Simulation summary

Calculations on ruthenium nickel silicide (Ru2NiSi6) (I4/mmm) with PBE yield a cell volume per atom of 14.6 Å^3/atom.